Relaxed structures from a DFT study of the etch step *ZnF + HF(g) → *ZnF-F + H (on 1 O), where F is shared with Zn (HF splitting its H-F bond; once the site has reacted with 1 HF) on bare wurtzite ZnO(10-10)

They can include metastable forms, forms that only their symmetry keeps from distorting, and reference structures, such as a clean host or a free molecule. Many lattices were held, and may come from another functional. Learned potentials proposed many of the starting structures, and made any amorphous part.

A slab (2 F, 2 H, 64 O and 64 Zn atoms), relaxed in r2SCAN+rVV10 with the first 64 atoms held:
132
Lattice="12.9027 0 0 0 10.3924 0 0 0 25" pbc="T T F"
O 1.611 1.972 6
O 4.837 1.972 6
O 8.062 1.972 6
O 11.288 1.972 6
O 1.611 7.168 6
O 4.837 7.168 6
O 8.062 7.168 6
O 11.288 7.168 6
Zn 1.607 0.163 6.344
Zn 4.833 0.163 6.344
Zn 8.059 0.163 6.344
Zn 11.284 0.163 6.344
Zn 1.607 5.359 6.344
Zn 4.833 5.359 6.344
Zn 8.059 5.359 6.344
Zn 11.284 5.359 6.344
Zn 3.224 2.578 6.815
Zn 6.45 2.578 6.815
Zn 9.675 2.578 6.815
Zn 12.901 2.578 6.815
Zn 3.224 7.774 6.815
Zn 6.45 7.774 6.815
Zn 9.675 7.774 6.815
Zn 12.901 7.774 6.815
O 3.22 4.541 6.964
O 6.446 4.541 6.964
O 9.671 4.541 6.964
O 12.897 4.541 6.964
O 3.22 9.737 6.964
O 6.446 9.737 6.964
O 9.671 9.737 6.964
O 12.897 9.737 6.964
O 0.003 1.941 8.765
O 3.228 1.941 8.765
O 6.454 1.941 8.765
O 9.68 1.941 8.765
O 0.003 7.137 8.765
O 3.228 7.137 8.765
O 6.454 7.137 8.765
O 9.68 7.137 8.765
Zn -0.001 5.179 8.878
Zn 3.225 5.179 8.878
Zn 6.45 5.179 8.878
Zn 9.676 5.179 8.878
Zn -0.001 10.376 8.878
Zn 3.225 10.376 8.878
Zn 6.45 10.376 8.878
Zn 9.676 10.376 8.878
Zn 1.616 2.556 9.675
Zn 4.841 2.556 9.675
Zn 8.067 2.556 9.675
Zn 11.293 2.556 9.675
Zn 1.616 7.752 9.675
Zn 4.841 7.752 9.675
Zn 8.067 7.752 9.675
Zn 11.293 7.752 9.675
O 1.612 4.53 9.758
O 4.838 4.53 9.758
O 8.064 4.53 9.758
O 11.289 4.53 9.758
O 1.612 9.726 9.758
O 4.838 9.726 9.758
O 8.064 9.726 9.758
O 11.289 9.726 9.758
O 1.616 1.938 11.556
O 4.828 1.944 11.569
O 8.08 1.938 11.575
O 11.317 1.943 11.572
Zn 4.843 5.147 11.647
Zn 8.055 5.146 11.645
Zn 11.274 5.147 11.642
Zn 1.623 5.163 11.629
O 1.617 7.141 11.566
O 4.847 7.128 11.564
O 8.066 7.127 11.56
O 11.287 7.13 11.564
Zn 1.623 10.366 11.629
Zn 4.851 10.364 11.637
Zn 11.292 10.366 11.636
Zn 8.073 10.354 11.65
Zn 9.673 7.788 12.445
Zn 12.898 7.77 12.441
Zn 0.032 2.584 12.506
Zn 3.202 2.607 12.478
Zn 6.454 2.57 12.458
Zn 9.704 2.563 12.485
O 0.007 4.55 12.523
O 9.667 4.527 12.548
Zn 3.237 7.752 12.455
Zn 6.459 7.778 12.451
O 3.226 9.718 12.549
O 6.448 4.533 12.566
O 3.221 4.571 12.57
O 0.016 9.732 12.552
O 6.454 9.74 12.567
O 9.69 9.749 12.573
O 3.221 1.977 14.345
O 9.659 7.133 14.348
Zn 3.32 0.047 14.41
Zn 12.815 0.034 14.425
O 6.46 1.939 14.379
O 0.027 1.967 14.391
O 9.734 1.95 14.414
Zn 0.023 5.128 14.438
O 0.02 7.128 14.363
O 3.226 7.116 14.387
O 6.458 7.126 14.363
Zn 3.198 5.113 14.532
Zn 6.443 5.155 14.521
Zn 9.65 5.163 14.489
Zn 6.459 10.368 14.529
Zn 9.703 10.374 14.541
Zn 4.834 2.75 15.007
Zn 8.09 2.737 15.004
Zn 1.62 7.874 15.013
Zn 4.851 7.93 14.997
Zn 11.28 7.891 14.997
Zn 8.061 7.958 14.994
Zn 11.35 2.8 15.088
O 4.83 4.568 15.347
O 8.056 4.554 15.333
O 11.29 4.636 15.278
O 1.62 9.749 15.272
O 4.829 9.744 15.326
O 11.317 9.708 15.335
O 8.078 9.769 15.34
O 1.587 4.504 15.364
Zn 1.631 2.565 15.454
H 1.689 10.379 16.1
H 0.872 4.269 16.701
F 1.843 1.207 16.774
F 0.363 3.731 17.343

A slab (2 F, 2 H, 64 O and 64 Zn atoms), relaxed in r2SCAN+rVV10 with the first 64 atoms held:
132
Lattice="12.9027 0 0 0 10.3924 0 0 0 25" pbc="T T F"
O 1.611 1.972 6
O 4.837 1.972 6
O 8.062 1.972 6
O 11.288 1.972 6
O 1.611 7.168 6
O 4.837 7.168 6
O 8.062 7.168 6
O 11.288 7.168 6
Zn 1.607 0.163 6.344
Zn 4.833 0.163 6.344
Zn 8.059 0.163 6.344
Zn 11.284 0.163 6.344
Zn 1.607 5.359 6.344
Zn 4.833 5.359 6.344
Zn 8.059 5.359 6.344
Zn 11.284 5.359 6.344
Zn 3.224 2.578 6.815
Zn 6.45 2.578 6.815
Zn 9.675 2.578 6.815
Zn 12.901 2.578 6.815
Zn 3.224 7.774 6.815
Zn 6.45 7.774 6.815
Zn 9.675 7.774 6.815
Zn 12.901 7.774 6.815
O 3.22 4.541 6.964
O 6.446 4.541 6.964
O 9.671 4.541 6.964
O 12.897 4.541 6.964
O 3.22 9.737 6.964
O 6.446 9.737 6.964
O 9.671 9.737 6.964
O 12.897 9.737 6.964
O 0.003 1.941 8.765
O 3.228 1.941 8.765
O 6.454 1.941 8.765
O 9.68 1.941 8.765
O 0.003 7.137 8.765
O 3.228 7.137 8.765
O 6.454 7.137 8.765
O 9.68 7.137 8.765
Zn -0.001 5.179 8.878
Zn 3.225 5.179 8.878
Zn 6.45 5.179 8.878
Zn 9.676 5.179 8.878
Zn -0.001 10.376 8.878
Zn 3.225 10.376 8.878
Zn 6.45 10.376 8.878
Zn 9.676 10.376 8.878
Zn 1.616 2.556 9.675
Zn 4.841 2.556 9.675
Zn 8.067 2.556 9.675
Zn 11.293 2.556 9.675
Zn 1.616 7.752 9.675
Zn 4.841 7.752 9.675
Zn 8.067 7.752 9.675
Zn 11.293 7.752 9.675
O 1.612 4.53 9.758
O 4.838 4.53 9.758
O 8.064 4.53 9.758
O 11.289 4.53 9.758
O 1.612 9.726 9.758
O 4.838 9.726 9.758
O 8.064 9.726 9.758
O 11.289 9.726 9.758
O 1.617 1.944 11.56
O 4.825 1.943 11.578
O 8.088 1.936 11.576
O 11.307 1.93 11.56
Zn 8.073 5.142 11.645
Zn 11.273 5.145 11.642
Zn 1.626 5.154 11.636
Zn 4.858 5.15 11.641
O 1.625 7.138 11.565
O 4.85 7.134 11.564
O 8.066 7.124 11.558
O 11.28 7.128 11.559
Zn 1.613 10.376 11.623
Zn 4.848 10.364 11.637
Zn 11.285 10.356 11.637
Zn 8.076 10.355 11.653
Zn 12.896 7.746 12.434
Zn 3.24 7.765 12.443
Zn 6.465 7.783 12.447
Zn 9.671 7.778 12.449
Zn 0.007 2.609 12.483
Zn 3.201 2.599 12.49
Zn 6.462 2.566 12.453
Zn 9.717 2.554 12.509
O 0.004 4.569 12.524
O 0.019 9.711 12.543
O 6.458 4.529 12.558
O 9.673 4.519 12.552
O 3.239 4.559 12.551
O 3.215 9.733 12.564
O 6.449 9.745 12.574
O 9.687 9.738 12.582
O 0.013 1.972 14.331
O 9.662 7.103 14.347
Zn 3.323 0.037 14.417
Zn 12.789 0.057 14.381
O 6.454 1.939 14.379
O 9.725 1.938 14.422
O 3.209 1.966 14.396
O 6.463 7.133 14.357
O 12.9 7.115 14.356
O 3.244 7.151 14.377
Zn -0.001 5.094 14.483
Zn 3.221 5.139 14.499
Zn 9.686 5.121 14.503
Zn 6.467 5.16 14.501
Zn 6.461 10.369 14.535
Zn 9.698 10.372 14.554
Zn 8.092 2.737 15.003
Zn 4.841 2.775 14.997
Zn 1.605 7.814 14.994
Zn 4.872 7.943 15.003
Zn 8.078 7.942 14.994
Zn 11.267 7.892 14.98
Zn 1.592 2.686 15.304
Zn 11.332 2.69 15.287
O 1.619 4.566 15.318
O 4.846 4.59 15.33
O 8.063 4.553 15.335
O 11.293 4.569 15.316
O 1.609 9.729 15.303
O 11.329 9.703 15.328
O 8.072 9.751 15.348
O 4.826 9.756 15.357
H 1.544 10.18 16.17
F 1.249 1.487 16.863
H 0 1.706 17.068
F 11.888 1.946 17.099

A slab (2 F, 2 H, 64 O and 64 Zn atoms), relaxed in r2SCAN+rVV10 with the first 64 atoms held:
132
Lattice="12.9027 0 0 0 10.3924 0 0 0 25" pbc="T T F"
O 1.611 1.972 6
O 4.837 1.972 6
O 8.062 1.972 6
O 11.288 1.972 6
O 1.611 7.168 6
O 4.837 7.168 6
O 8.062 7.168 6
O 11.288 7.168 6
Zn 1.607 0.163 6.344
Zn 4.833 0.163 6.344
Zn 8.059 0.163 6.344
Zn 11.284 0.163 6.344
Zn 1.607 5.359 6.344
Zn 4.833 5.359 6.344
Zn 8.059 5.359 6.344
Zn 11.284 5.359 6.344
Zn 3.224 2.578 6.815
Zn 6.45 2.578 6.815
Zn 9.675 2.578 6.815
Zn 12.901 2.578 6.815
Zn 3.224 7.774 6.815
Zn 6.45 7.774 6.815
Zn 9.675 7.774 6.815
Zn 12.901 7.774 6.815
O 3.22 4.541 6.964
O 6.446 4.541 6.964
O 9.671 4.541 6.964
O 12.897 4.541 6.964
O 3.22 9.737 6.964
O 6.446 9.737 6.964
O 9.671 9.737 6.964
O 12.897 9.737 6.964
O 0.003 1.941 8.765
O 3.228 1.941 8.765
O 6.454 1.941 8.765
O 9.68 1.941 8.765
O 0.003 7.137 8.765
O 3.228 7.137 8.765
O 6.454 7.137 8.765
O 9.68 7.137 8.765
Zn -0.001 5.179 8.878
Zn 3.225 5.179 8.878
Zn 6.45 5.179 8.878
Zn 9.676 5.179 8.878
Zn -0.001 10.376 8.878
Zn 3.225 10.376 8.878
Zn 6.45 10.376 8.878
Zn 9.676 10.376 8.878
Zn 1.616 2.556 9.675
Zn 4.841 2.556 9.675
Zn 8.067 2.556 9.675
Zn 11.293 2.556 9.675
Zn 1.616 7.752 9.675
Zn 4.841 7.752 9.675
Zn 8.067 7.752 9.675
Zn 11.293 7.752 9.675
O 1.612 4.53 9.758
O 4.838 4.53 9.758
O 8.064 4.53 9.758
O 11.289 4.53 9.758
O 1.612 9.726 9.758
O 4.838 9.726 9.758
O 8.064 9.726 9.758
O 11.289 9.726 9.758
O 1.616 1.942 11.551
O 4.825 1.941 11.57
O 8.069 1.932 11.568
O 11.312 1.94 11.569
Zn 1.618 5.173 11.621
Zn 4.849 5.161 11.639
Zn 11.289 5.16 11.638
O 1.617 7.138 11.55
O 4.827 7.138 11.569
O 8.07 7.128 11.569
O 11.312 7.137 11.569
Zn 1.617 10.369 11.621
Zn 4.847 10.357 11.638
Zn 11.292 10.356 11.639
Zn 8.069 5.148 11.652
Zn 8.07 10.344 11.651
Zn 0.03 2.581 12.485
Zn 3.202 2.583 12.483
Zn 6.447 2.572 12.455
Zn 9.691 2.57 12.457
O 0.017 4.548 12.549
O 3.218 4.55 12.55
Zn 0.03 7.776 12.483
Zn 3.204 7.776 12.483
Zn 6.448 7.768 12.456
Zn 9.691 7.77 12.456
O 3.217 9.744 12.55
O 6.45 4.536 12.565
O 9.687 4.534 12.564
O 0.018 9.744 12.551
O 6.45 9.732 12.562
O 9.688 9.733 12.564
Zn 3.277 0.001 14.427
Zn 12.859 0 14.431
O 6.45 1.928 14.372
O 9.693 1.926 14.374
O 0.048 1.957 14.368
O 3.191 1.958 14.364
Zn 3.28 5.192 14.432
Zn 12.863 5.192 14.429
O 0.05 7.149 14.365
O 6.446 7.125 14.373
O 9.695 7.123 14.372
O 3.196 7.15 14.364
Zn 6.45 5.155 14.527
Zn 9.69 5.154 14.525
Zn 9.689 10.348 14.527
Zn 6.453 10.351 14.524
Zn 4.821 2.725 15
Zn 8.072 2.738 14.992
Zn 11.32 2.728 15.001
Zn 4.82 7.929 15.003
Zn 8.071 7.926 14.994
Zn 11.325 7.919 15.002
O 1.62 4.503 15.346
O 4.823 4.546 15.329
O 11.319 4.55 15.327
O 8.07 4.553 15.33
O 1.619 9.697 15.346
O 4.821 9.75 15.325
O 8.069 9.742 15.327
O 11.318 9.741 15.326
Zn 1.622 2.541 15.441
Zn 1.625 7.737 15.435
H 1.62 5.098 16.158
H 1.621 10.285 16.161
F 1.626 1.326 16.858
F 1.629 6.522 16.854

A slab (2 F, 2 H, 64 O and 64 Zn atoms), relaxed in r2SCAN+rVV10 with the first 64 atoms held:
132
Lattice="12.9027 0 0 0 10.3924 0 0 0 25" pbc="T T F"
O 1.611 1.972 6
O 4.837 1.972 6
O 8.062 1.972 6
O 11.288 1.972 6
O 1.611 7.168 6
O 4.837 7.168 6
O 8.062 7.168 6
O 11.288 7.168 6
Zn 1.607 0.163 6.344
Zn 4.833 0.163 6.344
Zn 8.059 0.163 6.344
Zn 11.284 0.163 6.344
Zn 1.607 5.359 6.344
Zn 4.833 5.359 6.344
Zn 8.059 5.359 6.344
Zn 11.284 5.359 6.344
Zn 3.224 2.578 6.815
Zn 6.45 2.578 6.815
Zn 9.675 2.578 6.815
Zn 12.901 2.578 6.815
Zn 3.224 7.774 6.815
Zn 6.45 7.774 6.815
Zn 9.675 7.774 6.815
Zn 12.901 7.774 6.815
O 3.22 4.541 6.964
O 6.446 4.541 6.964
O 9.671 4.541 6.964
O 12.897 4.541 6.964
O 3.22 9.737 6.964
O 6.446 9.737 6.964
O 9.671 9.737 6.964
O 12.897 9.737 6.964
O 0.003 1.941 8.765
O 3.228 1.941 8.765
O 6.454 1.941 8.765
O 9.68 1.941 8.765
O 0.003 7.137 8.765
O 3.228 7.137 8.765
O 6.454 7.137 8.765
O 9.68 7.137 8.765
Zn -0.001 5.179 8.878
Zn 3.225 5.179 8.878
Zn 6.45 5.179 8.878
Zn 9.676 5.179 8.878
Zn -0.001 10.376 8.878
Zn 3.225 10.376 8.878
Zn 6.45 10.376 8.878
Zn 9.676 10.376 8.878
Zn 1.616 2.556 9.675
Zn 4.841 2.556 9.675
Zn 8.067 2.556 9.675
Zn 11.293 2.556 9.675
Zn 1.616 7.752 9.675
Zn 4.841 7.752 9.675
Zn 8.067 7.752 9.675
Zn 11.293 7.752 9.675
O 1.612 4.53 9.758
O 4.838 4.53 9.758
O 8.064 4.53 9.758
O 11.289 4.53 9.758
O 1.612 9.726 9.758
O 4.838 9.726 9.758
O 8.064 9.726 9.758
O 11.289 9.726 9.758
O 1.628 1.931 11.532
O 11.3 1.935 11.556
O 4.831 1.952 11.579
O 8.097 1.951 11.597
Zn 4.853 5.147 11.64
Zn 11.264 5.136 11.64
Zn 1.628 5.177 11.608
O 1.624 7.148 11.567
O 4.841 7.129 11.567
O 8.061 7.117 11.557
O 11.278 7.118 11.563
Zn 1.609 10.365 11.633
Zn 4.842 10.369 11.638
Zn 11.291 10.36 11.639
Zn 8.057 5.131 11.654
Zn 8.078 10.368 11.651
Zn 3.239 7.779 12.448
Zn 6.461 7.775 12.45
Zn 9.664 7.786 12.445
Zn 12.889 7.753 12.433
Zn 0.025 2.576 12.463
Zn 3.192 2.588 12.488
Zn 6.462 2.569 12.48
O 0.024 4.554 12.509
Zn 9.734 2.545 12.556
O 6.439 4.535 12.578
O 9.669 4.512 12.55
O 3.214 4.567 12.558
O 0.011 9.705 12.551
O 3.218 9.737 12.568
O 6.452 9.739 12.557
O 9.687 9.747 12.58
O 0.04 1.949 14.275
O 9.645 7.103 14.337
Zn 12.773 0.049 14.418
Zn 3.302 0.116 14.427
O 6.447 1.947 14.405
O 3.147 2.043 14.37
Zn 12.832 5.09 14.391
O 0.035 7.085 14.36
O 3.212 7.101 14.386
O 6.442 7.115 14.363
O 9.794 1.959 14.491
Zn 3.266 5.113 14.451
Zn 6.432 5.138 14.541
Zn 9.647 5.118 14.499
Zn 6.454 10.371 14.514
Zn 9.709 10.379 14.557
Zn 4.8 2.718 15.046
Zn 8.113 2.702 15.024
Zn 11.275 7.844 14.978
Zn 1.611 7.911 14.961
Zn 4.841 7.946 14.972
Zn 8.06 7.95 14.976
O 8.042 4.526 15.336
O 11.276 4.621 15.299
O 11.314 9.657 15.327
O 1.595 9.762 15.283
O 4.811 9.757 15.297
O 8.068 9.761 15.324
Zn 11.43 2.717 15.381
O 1.598 4.47 15.386
O 4.811 4.552 15.383
Zn 1.461 2.384 15.606
H 1.791 10.309 16.137
H 1.514 4.775 16.3
F 2.265 1.113 16.807
F 12.722 2.555 16.816
